Calculated properties

Formula, Symmetry, Functional, Result
orthorhombic La2PtCuZn4, No. 38, DFT-r2SCAN, volume 19.5 Å³ per atom
orthorhombic CsMnZr6I14, No. 64, r²SCAN+rVV10, hole mass (along c) 10 m_e; hole mass (along b) 15 m_e; hole mass (along a) 26 m_e
monoclinic NaSr2OsO6, No. 14, DFT-r2SCAN, magnetic moment 0.10 μB per atom
tetragonal Y3Ag, No. 123, DFT-r2SCAN, permittivity at 633 nm (ε1) -3.6; permittivity at 633 nm (ε2) 14